DFT results

Task: estimate the r²SCAN on r²SCAN+rVV10 geometries result for intact adsorbed HfF4 on SiO2 (amorphous, dried, strained and exposed Si, free OH: 1.4/nm²) (coverage 0.69 per nm²) (remark: one small patch, and a learned potential made the glass; the surface is metastable, as it has a lower form; partly dissociated, with a bond stretched by over 18%; at best metastable, as a reacted form is lower).
Answer: ΔE_vac relative to the adsorbate-free surface -0.03 eV

Task: estimate the RPBE//rev-vdW-DF2 result for the CH3C(O)NCH* + O* → CH3C(O)NC* + OH* step on the (111) surface of Cu (remark: not checked against measurements).
Answer: ΔEr (each adsorbed species calculated separately) -0.70 eV

Task: estimate the r²SCAN+rVV10 result for the reaction C2H5O* + H2 → EtOH + H* at a full inhibitor layer of ethanol (bound by EtOH + OH* → C2H5O* + H2O; 4.1 per nm²) on amorphous TiO2 with 4.1 OH per nm² (1.46 nm² cell) (remark: one patch of a glass that a learned potential made).
Answer: dTS(H–O) of the bond formed in the reaction 1.20 Å, dTS(H–Ti) of the bond formed in the reaction 1.94 Å, H-H distance at the transition state, for a bond that the reaction breaks 1.04 Å, O–Ti separation at the saddle point for the bond that breaks 2.13 Å, lower limit on the imaginary-mode wavenumber at the TS 1040 cm-1 and ΔE_ZPE of the transition state with respect to the isolated reactants 0.12 eV

Task: estimate the PBE0-D3(BJ)/SMD//B3LYP-D4 result for the water-induced splitting of the Si–N linkage of Si(NH2)2(OH)-NH2 (a molecular model of silicon nitride) in aqueous media (3 further explicit waters, in pure water, associative path) (remark: this method missed its lab check).
Answer: free energy of the pre-reaction complex with respect to the isolated reactants at 25 °C 2.6 kJ/mol, ΔG‡(TS1) relative to separated reactants (Si–O formation + 2 H transfers, 25 °C) 49.2 kJ/mol, G_rel of the intermediate (adduct, 25 °C, separated reactants as reference) -9.9 kJ/mol, Gibbs free energy of TS2 (Si–N bond cleavage) relative to the separated reactants at 25 °C -1.8 kJ/mol and relative Gibbs energy of the post-reaction complex (25 °C, separated reactants as zero) -64.8 kJ/mol